DFT results

At the PBEsol+DMFT level, tetragonal Sc4Co3Zn (P4/mmm, No. 123) shows a largest lasting moment of a d shell in the paramagnet of 0.276 μB and a largest instantaneous moment of a d shell of 1.452 μB.